According to r2SCAN+rVV10 with HSE06 band edges, La₂O₂Se(011̄1) with a Sc₅Si₃(101̄0) overlayer (remark: this method failed a lab check: a barrier's change between two metals on one substrate) has an n-type SBH of 0.614 eV and a p-type SBH of 2.65 eV.
At the r2SCAN+rVV10 with HSE06 band edges level, CuCrO₂(112̄0) with an Al(110) overlayer, lattice match 3 (remark: this method failed a lab check: a barrier's change between two metals on one substrate) shows an n-type SBH of 1.35 eV and a p-type SBH of 1.91 eV.
According to r2SCAN+rVV10 with HSE06 band edges, BAs(110) with a ZrTe₃(001) overlayer (remark: this method failed a lab check: a barrier's change between two metals on one substrate) has an n-type SBH of 1.46 eV and a p-type SBH of 0.295 eV.
At the r2SCAN with HSE06 band edges level, a Rh₂Ge/SiGe(110) stack shows an n-type SBH of 0.734 eV and a p-type SBH of 0.300 eV.